First-principles data

Q: What does ωB97M-V//r2SCAN+rVV10 give for (benzene)(1,3-cyclohexadiene)ruthenium adsorbed on a full inhibitor layer of (dimethylamino)trimethylsilane (bound by SiMe3(NMe2) + H* → SiC3H9* + C2H7N; 0.7 per nm²) on methylated amorphous SiO2 (a model of SiOCH), with 2.8 Si-CH3 and 1.4 OH per nm² (1.45 nm² cell) (remark: not checked against measurements; one patch of a glass that a learned potential made; the slab may have a lower form)?
A: The molecular adsorption energy (negative if bound) is -0.72 eV.

Task: estimate the r2SCAN+rVV10 result for trichloro(cyclopentadienyl)hafnium adsorbed on a full inhibitor layer of bis(dimethylamino)dimethylsilane (bound by SiMe2(NMe2)2 → SiC6H17N2* + ½ H2; 1.9 per nm²), less one molecule per cell, on clean (0001) facet of Ru (in-plane cell area 1.57 nm²) (remark: not checked against measurements).
Answer: molecular adsorption energy (negative if bound) -2.49 eV

Q: What does rev-vdW-DF2//r2SCAN+rVV10 give for WCl5 adsorbed on a full inhibitor layer of acetic acid (bound by AcOH + NH2* → C2H3O2* + NH3; 4.3 per nm²) on NH2/NH-terminated amorphous Si3N4 (4.3 NH2/nm², 4.3 NH/nm²) (in-plane cell area 1.16 nm²) (remark: not checked against measurements; one patch of a glass that a learned potential made; the slab has a lower form)?
A: The molecular adsorption energy (negative if bound) is -0.90 eV.

Q: What does rev-vdW-DF2//r2SCAN+rVV10 give for tetrakis(ethylmethylamido)hafnium adsorbed on a full inhibitor layer of ethanol (bound by EtOH → C2H5O* + ½ H2; 6.7 per nm²), less one molecule per cell, on clean (110) facet of W (in-plane cell area 1.48 nm²) (remark: not checked against measurements; the reference layer relaxed to a lower form)?
A: The molecular adsorption energy (negative if bound) is -0.72 eV.

Q: What does rev-vdW-DF2//r2SCAN+rVV10 give for MoCl5 adsorbed on a full inhibitor layer of butylphosphonic acid (bound by BuPO3H2 → PC4H10O3* + ½ H2; 5.6 per nm²) on clean (100) surface of TiN (in-plane cell area 1.78 nm²) (remark: not checked against measurements; the adsorbed precursor is ionized, so this holds only at about one per cell)?
A: The molecular adsorption energy (negative if bound) is -0.96 eV.